bare W(110), trimethylaluminium adsorbed on a full inhibitor layer of acetic acid (bound by AcOH → C2H3O2* + ½ H2; 7.4 per nm²), 1.48 nm² cell | r2SCAN+rVV10 | shortest distance from the molecule's Al to an inhibitor's O 1.94 Å | height of the precursor's Al above the undisturbed layer's top heavy atom 2.1 Å | net Bader charge of the adsorbed molecule 0.02 e
clean Cu(111), isopropoxodimethylaluminium adsorbed on a full inhibitor layer of acetylacetone (enol) (bound by Hacac → C5H7O2* + ½ H2; 2.7 per nm²), slab cell with a surface area of 1.48 nm² | r2SCAN+rVV10 (remark: the inhibitors move aside, over an unknown barrier) | shortest distance from the molecule's Al to an inhibitor's O 1.84 Å | height of the precursor's Al above the undisturbed layer's top heavy atom 0.5 Å | net Bader charge of the adsorbed molecule 0.09 e
amorphous Al2O3 with 7.2 OH per nm², isopropoxodimethylaluminium adsorbed on a full inhibitor layer of acetic acid (bound by AcOH + OH* → C2H3O2* + H2O; 5.4 per nm²), 1.11 nm² cell | r2SCAN+rVV10 (remark: one patch of a glass that a learned potential made; the reference layer relaxed to a lower form; the slab has a lower form) | shortest distance from the molecule's Al to an inhibitor's O 1.90 Å | height of the precursor's Al above the undisturbed layer's top heavy atom 1.1 Å | net Bader charge of the adsorbed molecule 0.02 e